According to HSE, the (001) face of orthorhombic V2TaNbO8 (Immm) (10.0 Å thin film) has an ionization energy of 6.00 eV.